At the r2SCAN+rVV10 on rev-vdW-DF2 geometries level, an ordered monolayer of the carboxylic acid C9H18O2 (R-COOH → RCOO* + H*, R = octyl, H* on a surface anion) on bare rutile GeO$_2$(110) (4.2 molecules/nm², 3 per cell) (remark: not checked against measurements; sensitive to the slab's thickness; protons moved, so the layer isn't quite the equation's product) shows a reaction energy per molecule (from the uncoated surface and the gas, negative if favourable) of -2.64 eV.

According to ωB97X-D3(BJ), the gas-phase abstraction Rh(acac)3 + CH3 → Rh(CH3C(O)CHC(CH2)O)(acac)2 + CH4 (acac: acetylacetonate) has a reaction entropy at 298 K and 1 bar of 2.5 J/(mol K) and a zero-point contribution to the reaction enthalpy of 4.9 kJ/mol.

At the PBEsol at r2SCAN's lattice level, Cr in an interstitial position adjacent to substitutional Al in silicon (charge 0, C3v symmetry, atom: the defect's Al, with 4 Si and 1 Cr as neighbours) shows a single-atom (Einstein) wavenumber (stiffest axis, with all other atoms held, 64-site cell, one k-point) of 424 cm-1.

According to r²SCAN, an O atom (bonded to 1 In, 1 Ga and 1 Zn; 3.05 Å from the defect) at an O vacancy with one H 2.6 Å away (charge -1; as H on metal; the missing O was bonded to 1 In and 2 Ga; the metals nearest to the vacant site are Ga at 1.4 Å, In at 1.9 Å, Ga at 2.1 Å, Zn at 3.1 Å and Ga at 3.4 Å) in amorphous mixed oxide of indium, gallium and zinc in the atomic proportions 1:4:1 (remark: not checked against measurements; a learned potential made the glass; metals trap two of the electrons, and in HSE06 such forms are almost never as stable as charge +1; without the cell's charged background, about 0.2 eV higher per unit of positive charge; with the core hole its sign may differ) has an initial-state O 1s binding-energy shift (relative to its element's mean in the defect-free film) of -0.46 eV and an initial-state O 1s binding-energy shift (relative to the same atom without the defect) of -0.28 eV.

At the r2SCAN with HSE06 band edges level, a substitutional N impurity at the O site in rhombohedral yttrium oxyfluoride in No. 166 (each chemical potential set to the energy per atom of the pure element) (remark: not checked against measurements) shows a formation energy with Fermi level in mid gap of 5.12 eV and a most stable charge with Fermi level in mid gap of -1 e.

According to DD-PBE0 on HSE06 geometries, a substitutional Zr impurity at the Si site adjacent to a substitutional S impurity at the O site in alpha-quartz silicon dioxide in No. 154 (q = +1, S = 1/2, approximately C1 symmetry) has a net spin on all the O atoms of 0.11 electrons, a net spin on all the S atoms of 0.89 electrons, a net spin on all the Si atoms of 0.01 electrons and a net spin on all the Zr atoms of -0.01 electrons.

At the r2SCAN on r2SCAN+rVV10 geometries level, the reaction Al-O + HBr → Al-Br + H-O of one molecule with one Al-O bond in Al$_2$SiO$_5$ (amorphous) (single typical site: bond length 1.81 Å, Al under attack with 4 O neighbors, departing O with 3 Al neighbors and angles to the bond of 110° and 115°) (remark: not checked against measurements; a learned potential made the glass; the search is unsure in glasses with a metal) shows an energy of the molecule beside the bond before it reacts (relative to the free gas and the empty glass) of 2.23 eV.

According to r2SCAN+rVV10 on rev-vdW-DF2 geometries, an ordered monolayer of the carboxylic acid C13H23F3O2 (R-COOH → RCOO* + ½ H2, R = 12,12,12-trifluorododecyl) on clean Ir(111) single-crystal surface (4.49 molecules/nm², 2 per cell) (remark: not checked against measurements; a thicker slab probably binds a little more strongly) has a reaction energy per molecule (from the uncoated surface and the gas, negative if favourable) of -1.99 eV.